Q: What does r2SCAN+rVV10 give for CO2 adsorbed on Si(100)-(2×1), with one F on each dimer atom (coverage 0.85 per nm², intact) (remark: at best metastable, as a reacted form is lower in r2SCAN+rVV10)?
A: The adsorbate net charge from Bader analysis is -0.01 e and the adsorption-induced change in vacuum level, ΔE_vac is -0.07 eV.

Q: What does HSE06 (partly with r2SCAN force constants) + T-matrix and Boltzmann transport give for Ca on C's site in 4H-SiC (P63mc) (4H polytype, hexagonal (h) C site, charge +3, 1 unpaired electron, Ca relaxed off the site, no free-carrier scattering, 1e20 defects/cm³, averaged over directions) (remark: the same calculation in r2SCAN missed its lab check on dopants that give free carriers; the defect's scattering is probably a little low; leaves out scattering by the defect's spin or reorientation; may not be converged in the phonon mesh; rough, as its electronic state depends on the k-points)?
A: The lattice thermal conductivity at 300 K with defect scattering from force-constant changes only is 136 W m-1 K-1.

Task: estimate the LAK on r2SCAN geometries result for an O atom (bonded to 3 In and 1 Zn; 3.19 Å from the defect) at an O vacancy (charge 0; the missing O was bonded to 2 In and 1 Zn; nearest metals In at 1.7 Å, In at 1.9 Å, Zn at 2.0 Å, Zn at 2.9 Å and Ga at 3.6 Å) in non-crystalline In–Ga–Zn oxide with [In]:[Ga]:[Zn] = 2:1:2 (remark: such values missed their lab check; a learned potential made the glass).
Answer: ¹⁷O quadrupolar coupling constant C_Q 1.97 MHz

Q: What does r2SCAN with HSE06 band edges give for Re replacing Hf in HZO (HfZrO4) (P-1, No. 2) (ordered alloy, under the most favorable growth conditions for the defect, Δμ_Re = 0 eV and Δμ_Hf = -6.48 eV relative to the elemental phases) (remark: not checked against measurements)?
A: The formation energy E_f of the defect with charge +3 for a Fermi level at the top of the valence band is -4.94 eV, the formation energy E_f of the defect with charge +2 for a Fermi level at the top of the valence band is -3.54 eV, the formation energy E_f of the defect with charge +1 for a Fermi level at the top of the valence band is -1.62 eV, the formation energy E_f of the defect with charge 0 for a Fermi level at the top of the valence band is 1.35 eV, the formation energy E_f of the defect with charge -1 for a Fermi level at the top of the valence band is 5.81 eV and the formation energy E_f of the defect with charge -2 for a Fermi level at the top of the valence band is 10.69 eV.

Q: What does r2SCAN give for a Ga atom (neighbours O at 1.81, 1.85 and 1.87 Å; H at 1.63 Å; nearest metal Ga at 3.00 Å; 1.63 Å from the defect) at an O vacancy holding two H (charge +2; as one H on metal and a hydroxyl; the missing O was bonded to 3 Ga and 1 Zn; nearest metals Ga at 1.8 Å, Ga at 2.0 Å, Ga at 2.4 Å, Zn at 2.7 Å and Ga at 3.5 Å) in amorphous In-Ga-Zn oxide (In:Ga:Zn = 1:4:1) (remark: such values missed their lab check; a learned potential made the glass)?
A: The C_Q(⁷¹Ga) is -18.5 MHz and the asymmetry parameter η of the electric field gradient tensor is 0.49.

Q: What does optB88-vdW//rev-vdW-DF2 give for the reaction HfBr4* → HfBr3* + Br* on Si-terminated HfSi(210) (axes b < c < a) (remark: the same calculation in rev-vdW-DF2 missed its lab check)?
A: The activation barrier relative to the adsorbed reactant is 0.41 eV and the transition-state energy referenced to the vapor-phase reactant is -2.40 eV.

Q: What does r2SCAN give for Zn replacing Zr in monoclinic zirconia (spin state with total moment 0 μB for defect charge 0 and 1 μB for defect charge -1) (remark: one charge is never the lowest (negative U); one vibration describes it poorly; the host also self-traps holes; from an extrapolated curve; such barriers missed their lab check, and real ones can be far lower)?
A: The Eb,p (classical, CC diagram, q = -1 before capture) is 0.41 eV and the Marcus barrier height for hole trapping at the defect with charge -1 is 0.47 eV.

Q: What does ωB97X-D3(BJ) give for the transition state of the gas-phase oxidative addition Ru(cymene) + H2S → RuH(cymene)(SH) (singlet path; cymene: p-cymene) (remark: spin-contaminated)?
A: The imaginary frequency ν‡ (absolute value) is 549 cm-1, the q_Hirshfeld (first reactant fragment) is -0.07 e and the first-reactant net spin population, absolute value is 0.06.

Q: What does RPBE on rescaled rev-vdW-DF2 geometries give for ferromagnetic Co(0001) with subsurface interstitial H (10.5 H/nm² adlayer (5 per cell), weakest-bound atom placed in its most stable position 2.15 to 4.3 Å beneath the surface, all others adsorbed) (remark: the same calculation in rev-vdW-DF2 missed its lab check on pure metals)?
A: The energy difference ΔE with respect to H at the surface adsorption site is 0.57 eV.

Task: estimate the RPBE//rev-vdW-DF2 result for CH2CH2I on the (0001) surface of ruthenium precovered with 4.9 C2H5 species per nm² (supercell area of 1.02 nm²) (remark: the same calculation in rev-vdW-DF2 missed its lab check on clean surfaces; an adsorbed state may be short-lived; the layer has a lower arrangement that the search missed; the search may have missed a lower arrangement of the layer).
Answer: formation energy relative to CH4(g), HI(g) and H2(g) 3.36 eV

Q: What does r2SCAN give for one oxygen atom introduced into the amorphous Ru72B28 structure (ensemble average over cells) (remark: not checked against measurements; a most stable site has a host atom moved to another place, and a lower one may have been missed; an unconverged hop may be higher; leaves out a cell with no converged saddle; a learned potential made the glass)?
A: The zero-point shift in the diffusion activation energy is -0.01 eV.

Q: What does HSE06 on r2SCAN geometries give for a Zn atom (bonded to 4 O; 3.73 Å from the defect) at interstitial H (charge -1; as H on metal; nearest metals Ga at 1.6 Å, Ga at 2.7 Å, Zn at 2.8 Å, Zn at 3.0 Å and Ga at 3.0 Å) in a-Ga-Zn-O (cation ratio Ga:Zn = 2:1) (remark: such values missed their lab check; a learned potential made the glass; usually not the lowest form at this charge; includes a lasting rearrangement of the glass)?
A: The ⁶⁷Zn NMR quadrupolar coupling parameter C_Q is 23.4 MHz.